We ran r2SCAN+rVV10 on monoclinic NbRb2I6 in C2/m, No. 12 and found that its formation energy is -1.1 eV/atom. When tetragonal PtIr4Rh5 in P4/mmm, No. 123 is calculated with DFT-r2SCAN, the average interband ε₂ between 800 and 2500 nm is 72.